First-principles data

crystal & symmetry & system & theory & remark & result \\
\hline
α-cristobalite SiO2(101) with 4.9 single silanols per nm² & - & surface O atom (bonded to Si, and to Si of the adsorbate; 0.1 Å above the adsorbate-free surface's top heavy atom) beside the adsorbed product of the step O-SiH2(NEt2)* + NH3 → O-SiH2(NH2)* + HNEt2 (earlier: SiH2(NEt2)2 binds at O-H and loses NEt2 as HNEt2), coverage 0.61 per nm² & HSE06 ΔSCF on r2SCAN+rVV10 geometries & its lab check passed, but had no case like this; the product may have lower forms & BE(O 1s) relative to E$_{vac}$ of the surface prior to adsorption (single-line experimental calibration) 537.96 eV; O 1s BE shift from the substrate signal 0.01 eV \\
first transition state encountered when liquid water cleaves the Si-Ge bond of SiH$_{3}$-GeH$_{3}$ (a cluster representing SiGe) & - & 3 further explicit waters, in pure water, direct path with no adduct; at this point: Si-O forms, Si-Ge breaks and 2 H transfers & B3LYP-D4/C-PCM & - & interatomic distance r(Si-Ge) for the bond to the departing group 2.828 Å; imaginary frequency magnitude 390 cm^-1; forming Si–O bond distance 1.772 Å; ∠(incoming group···central atom–leaving group) 172 degrees \\
orthorhombic B$_{2}$CoW$_{2}$ & Immm & structure optimized with r2SCAN, axes chosen so that c > b > a & PBEsol + Boltzmann transport with a constant mean free path & the same calculation in r2SCAN missed its lab check; the mean Hall coefficient's sign depends on the scattering that is assumed & ordinary R$_{H}$ at 295 K (H ∥ a, low-field limit, negative if electron-like) 0.617 ×10⁻¹⁰ m³/C; ordinary Hall coefficient R$_{0}$ at 295 K in a weak field parallel to b (negative for electron-like carriers) -0.525 ×10⁻¹⁰ m³/C; low-field ordinary Hall coefficient R$_{H}$ at 295 K for B ∥ c 1.93 ×10⁻¹⁰ m³/C; orientation-averaged normal Hall coefficient at 295 K (low field, negative for n-type conduction) 0.673 ×10⁻¹⁰ m³/C \\
substitutional As at a top-layer Al site of the Al/Ru-terminated RuAl(110) surface & - & - & rev-vdW-DF2 & - & vertical position of As above the clean surface's outermost atoms 0.05 Å; As displacement from the ideal lattice site 0.05 Å; nearest As–Ru separation 2.55 Å; nearest As–Al separation 3.07 Å; net charge on arsenic (Bader partitioning) -0.12 e; maximum displacement of the host atoms 0.08 Å \\
amorphous InGaZnO4 (cooled at 3 K/ps) & - & Zn atom (bonded to 6 O; to 5 O without the defect; 2.77 Å from the defect) at interstitial H (charge -1; as a hydroxyl; nearest metals Zn at 2.5 Å, Zn at 2.6 Å, Ga at 2.7 Å, Zn at 2.8 Å and Ga at 3.2 Å) & DFT (r2SCAN) & such values missed their lab check; a learned potential made the glass; metals trap two of the electrons, and in HSE06 such forms are almost never as stable as charge +1; includes a lasting rearrangement of the glass & QCC C_Q for Zn-67 10.0 MHz; asymmetry parameter η of the electric field gradient tensor 0.77 \\
tin–tungsten neutral-atom pair in isolation & - & lowest state found, a positive value means W is the positive end of the dipole & scalar-relativistic r2SCAN & - & μ(R = 1.5 Å) 0.05 D; μ(R = 1.6 Å) 0.53 D; μ(R = 1.8 Å) 1.21 D; μ(R = 2 Å) 1.59 D; μ(R = 2.2 Å) 1.83 D; μ(R = 2.4 Å) 1.92 D \\
non-crystalline In–Ga–Zn oxide with [In]:[Ga]:[Zn] = 1:3:6 & - & In atom (bonded to 6 O; to 5 O without the defect; 3.90 Å from the defect) at an O vacancy holding one H (charge +1; as H on metal; the missing O was bonded to 1 Ga and 3 Zn; nearest metals Zn at 1.7 Å, Zn at 1.9 Å, Zn at 2.2 Å, Ga at 2.9 Å and Zn at 2.9 Å) & HSE06 on r2SCAN geometries & such values missed their lab check, which had only other elements; a learned potential made the glass & ¹¹⁵In NMR quadrupolar coupling parameter C_Q 216 MHz \\
CoCp(CO) adsorbed on Co/Si-terminated CoSi(100) & - & - & rev-vdW-DF2 & some starts fell apart, so it may be short-lived & closest Co(ads)–Si(surf) contact 2.20 Å; shortest cobalt-cobalt bond from adsorbate to surface 2.51 Å; closest C(ads)–Co(surf) contact 1.84 Å; longest cobalt-carbon bond length in the adsorbate 2.13 Å; r$_{max}$(C–C), adsorbate-internal bonds 1.45 Å; carbon–oxygen bond length in the adsorbate 1.19 Å \\
the gas-phase dissociation MnO(OH)2⁺ → MnO(OH) + OH⁺ & - & - & ωB97M-V//ωB97X-D3(BJ) & not checked against measurements; a ground state's spin is unsure; spin-contaminated & D(0 K) 6.11 eV \\
gas-phase dissociative electron attachment e⁻ + SeMe(SH) → Se(SH) + CH3⁻ & - & - & PBE0-D3(BJ)//ωB97X-D3(BJ) & not checked against measurements & thermodynamic threshold (T = 0 K) 2.41 eV \\
Y-doped polar orthorhombic ZrO$_{2}$ (Pca2₁) with Y on 6.25% of cation sites and charge-compensating vacancies on 1.56% of O sites & - & in-plane cell vectors of the polar phase's (001) plane scaled by -1% biaxial strain, own orientation of lowest energy, one special quasi-random Zr$_{30}$Y$_{2}$O$_{63}$ cell & DFT (r2SCAN) & not checked against measurements & energy relative to the polar orthorhombic Pca2_1 film 0.0 meV per formula unit \\
gaseous RhH(PF3)2 & - & name: hydridobis(trifluorophosphine)rhodium & r2SCAN-D4//ωB97X-D3(BJ) & not checked against measurements & first vertical ionization energy 8.86 eV; adiabatic IP 8.01 eV; E(neutral) − E(anion) with both at the neutral equilibrium geometry 1.25 eV; adiabatic electron affinity 1.90 eV; anion vertical detachment energy 2.44 eV \\